BEEF-vdW predicts that CuSrGe3 (Fmm2, #42) has a volume of 21.0 Å³ per atom.

DFT (LDA) gives the neutral antimony vacancy (site 1 of 4) in AlIn6Sb7 (Imm2, #44) (28-atom host supercell, chemical potentials taken from the elemental phases) (remark: doubtful: it includes the strain energy of another functional's geometry) a defect formation energy of 2.64 eV.

PET-OMAD-S (machine-learned potential) gives ordered Zn0.5Cd0.5N6 (P1, #1) a highest zone-centre vibration of the computed cell of 2240 cm⁻¹.

DFT (r2SCAN) gives tantalum at the vanadium position in Al4VO7 (Cmcm, #63) (sublattice concentration 1/4) (remark: doubtful) a net spin moment of the cell of 6 μB.